ordered Sn0.5Ge0.25Si0.25O2 (Cmm2, #35), neutral missing O atom (VO) (site 4 of 4), 24-atom supercell, referenced to the pure elements by SevenNet-l3i5 (machine-learned potential) -> formation energy 3.80 eV
tungsten disulfide, neutral missing W atom (VW) in a sheet, 36-atom cell, W-rich growth conditions by PET-MAD-S 1.6 (machine-learned potential) -> formation energy 5.61 eV
CoCdAs (P4/nmm, #129), neutral missing As atom (VAs), 24-atom supercell, referenced to the pure elements by optB88-vdW (remark: doubtful: it includes the strain energy of another functional's geometry) -> formation energy 0.89 eV
HfTaSi2 (P4/mmm, #123), neutral antisite Hf on the Ta sublattice (HfTa), 32-atom supercell, referenced to the pure elements by r²SCAN -> formation energy -1.20 eV
SiGeO4 (Cmmm), neutral Ge-on-Si antisite, 24-atom cell, from the pure elements by PBEsol+D3 (remark: doubtful: it includes the strain energy of another functional's geometry) -> formation energy 3.39 eV
TaWMoN3 (P3m1, #156), neutral C interstitial defect (C_i), 24-atom supercell, referenced to the pure elements by MACE-MPA-0 (machine-learned potential) -> formation energy 4.31 eV
NbSeTe (Cm, #8), neutral missing Te atom (VTe) (site 1 of 3), 27-atom supercell, referenced to the pure elements by PBE (remark: doubtful: it includes the strain energy of another functional's geometry) -> formation energy 1.56 eV
boron nitride (P-6m2, #187), neutral missing B atom (VB) (site 2 of 2), 36-atom cell, B-rich growth conditions by LDA (remark: doubtful: it includes the strain energy of another functional's geometry) -> formation energy 10.39 eV
Na2AuSn (F-43m), neutral O interstitial, 32-atom cell, from the pure elements by PBEsol -> formation energy -1.74 eV
ordered Hf0.5Ti0.5B (P2_1/m, #11), neutral missing Ti atom (VTi), 32-atom supercell, referenced to the pure elements by SevenNet-l3i5 (machine-learned potential) -> formation energy 4.11 eV
ordered Sc0.25In0.25Al0.5N (P2/m, #10), neutral missing N atom (VN) (next to 3 Al, 1 In and 2 Sc), 32-atom supercell, referenced to the pure elements by PET-OMAD-S (machine-learned potential) -> formation energy 2.84 eV
Sc3InN4 (C2/m), neutral Sc vacancy (site 1 of 4), 32-atom cell, from the pure elements by r2SCAN+D3(BJ)-ATM (remark: doubtful: it includes the strain energy of another functional's geometry) -> formation energy 10.07 eV
ordered Ga0.5Al0.5N (P3m1, #156), neutral missing N atom (VN) (next to 4 Ga), 32-atom supercell, referenced to the pure elements by PBE -> formation energy 3.29 eV
Si3GeSn2 (Imm2, #44), neutral Si self-interstitial (Si_i), 30-atom supercell, referenced to the pure elements by PBEsol (remark: doubtful: it includes the strain energy of another functional's geometry) -> formation energy 1.92 eV
AgAl (Pmmn), neutral Al vacancy, under -1.2% of biaxial strain in the (010) plane, 32-atom cell, Ag-rich by PBE (remark: doubtful) -> formation energy 0.39 eV
ordered Sc0.5In0.5N (R-3m, #166), neutral missing N atom (VN) (next to 6 In), 32-atom supercell, referenced to the pure elements by PBEsol (remark: doubtful) -> formation energy 1.57 eV